DFT results

When trigonal CdZnSe2 (P3m1, No. 156) is calculated with PET-OMat-S (machine-learned potential) (remark: without LO-TO splitting), the top optical phonon is 195 cm⁻¹.
We ran GGA-PBE on trigonal HgBe3S4 (P3m1, No. 156) and found that its hole mass (harmonic mean over directions) is 0.694 m_e, its shear modulus (Hill average) is 43.51 GPa, its Young's modulus (Hill average) is 109.7 GPa, its elastic constant C11 is 125.2 GPa and its elastic constant C12 is 44.65 GPa.
We ran HSE06@PBE on matlockite-type SrFCl (P4/nmm) and found that its computed band gap is 7.33 eV.
When orthorhombic GeSi7 (Amm2, No. 38) (+1% strain applied along the [001] axis) is calculated with GFN1-xTB (tight binding), the energy relative to the unstrained cell is 0.597 meV/atom and the uniaxial stress, positive in tension is 0.875 GPa.
When orthorhombic TiMoN (Fdd2, No. 43) is calculated with PET-OMAD-S (machine-learned potential), the energy relative to the Imma order is -14.65 meV/atom.
When orthorhombic WNbO4 (Cmmm, No. 65) ((001)-plane biaxial strain: +1.5%) is calculated with rev-vdW-DF2, the volume is 11.9 Å³ per atom.
We ran MACE-MPA-0 (machine-learned potential) on rhombohedral TaNbFe4Al2 (R-3m, No. 166) and found that its volume is 13.0 Å³ per atom.
We ran LAK on a sheet of B2PN and found that its electron affinity is 2.93 eV.
When RuIr (P4/mmm) is calculated with r²SCAN, the density of states within about 0.2 eV of the Fermi level is 0.891 states/eV per atom and the mean Fermi velocity is 7.106 10⁵ m/s.
We ran vdW-DF on rhombohedral ZrTiC (R3m, No. 160) and found that its density of states within about 0.2 eV of the Fermi level is 0.584 states/eV per atom and its mean Fermi velocity is 3.087 10⁵ m/s.
We ran GGA-PBE on orthorhombic BaNiZn (Pnma, No. 62) and found that its net moment is 0.00 μB per atom.
We ran LDA on alpha-cristobalite-like carbon dioxide (P4_12_12, No. 92) and found that its shear modulus (Hill average) is 146.6 GPa, its Young's modulus (Hill average) is 329.0 GPa, its elastic constant C11 is 374.4 GPa, its elastic constant C12 is 32.23 GPa, its elastic constant C13 is 70.56 GPa and its elastic constant C33 is 230.6 GPa. Experimentally, CO2 (solid, Pa-3) has a Young's modulus of 13.12 GPa (80 K).
When Ba2SrV2O6 (I4/mmm) is calculated with r²SCAN, the net moment is 0.00 μB per atom.
We ran GGA-PBEsol on trigonal Si3Ge2Sn (P3m1, No. 156) ((0001)-plane biaxial strain: +2.4%) and found that its strain normal to the (0001) plane is -1.105 %.
We ran PET-OMat-S (machine-learned potential) on monoclinic GaAlO3 (Cm, No. 8) and found that its volume is 10.3 Å³ per atom.
We ran PBE+D3(BJ) on Sn2S3Se (P3m1) and found that its volume is 23.3 Å³ per atom.